Computed values

We ran WC on D022 NbPd$_3$ (at 4 gigapascals) and found that its density of states within about 0.2 eV of the Fermi energy is 0.472 states/eV per atom and its mean Fermi velocity ⟨v$_F$⟩ is 4.556 10⁵ m/s.

When C$_6$H$_7$IO$_3$ (P1, #1) is calculated with HSE06+D3 (remark: doubtful: two programs disagree under rVV10), the cell length b is 5.897 Å.

We ran r²SCAN on Hf$_2$TaCoSi$_4$ (Pmm2, #25) and found that its density of states within about 0.2 eV of the Fermi energy is 0.466 states/eV per atom.

We ran evGW0@r²SCAN on GaBPAs (R3m, #160) (-1.2% biaxial strain parallel to (0001)) and found that its theoretical E$_g$^dir is 2.327 eV.

When Ti3Sn (Pm-3m) (-1.6% biaxial strain in the (001) plane) is calculated with SevenNet-0 (machine-learned potential), the mean atomic volume is 17.9 Å3/atom.

We ran PBEsol on LaAgO$_3$ (Ama2, #40) and found that its Debye temperature Θ$_D$ from the average sound velocity is 368.3 K.

We ran r²SCAN on B$_5$Al$_2$Sb$_7$ (I$\bar{4}$m2, #119) and found that its ρ$_{calc}$ is 5.400 g/cm3, its average distance from each atom to its closest neighbor is 2.377 Å, its lattice constant a is 3.875 Å, its cell parameter along the c axis is 39.33 Å and its average nearest-neighbor distance at the 4-coordinate B site is 2.323 Å.

When AlBNSb (P3m1) is calculated with r²SCAN+rVV10, the E$_{form}$ is 0.07 eV per atom.

We ran vdW-DF-cx on Fe$_3$Ni (Cmmm, #65) and found that its mean atomic volume is 11.1 Å3/atom.

When Ti$_2$Ir$_6$B (Fm$\bar{3}$m, #225) is calculated with PET-OMat-S (machine-learned potential), the Hill shear modulus is 142.5 GPa, the modulus of elasticity (Hill average) is 364.5 GPa, the C$_{11}$ is 463.0 GPa, the C$_{12}$ is 181.6 GPa, the C$_{44}$ is 143.7 GPa and the isotropic Poisson ratio (VRH) is 0.279.

We ran MS2 on K$_3$TeO$_4$F (P$\bar{4}$3m, #215) and found that its theoretical E$_g$^dir is 3.598 eV.

We ran HSE06 on CaPt$_3$B (P4mm, #99) and found that its E$_{form}$ is -0.79 eV per atom.

When CrV$_3$P$_4$ (Pm, #6) is calculated with HISS, the theoretical band-gap energy is 0.00 eV.

When Ti$_3$Pb (Pm$\bar{3}$m, #221) is calculated with WC (remark: without LO-TO splitting), the top zone-centre optical mode is 241 cm⁻¹.

When a sheet of AmOBr is calculated with r²SCAN, the largest single-site spin moment (m$_{max}$) is 5.421 μ_B.

When Pt$_2$Co$_5$Cu (Cmmm, #65) is calculated with PBEsol, the E$_{form}$ is 0.00 eV per atom.